DFT results

The (331) surface plane of Er1 Hg2 Mg1 in Fm$\bar{3}$m, No. 225 was studied in DFT (LDA), where its work function equals 4.08 eV.

Within hybrid DFT (HSE06), Ra2TiO4 in P21/c (temperature: 300) is found to have a lattice thermal conductivity along c at 300 K by the Boltzmann equation in HSE06 of 0.75 W/(m K).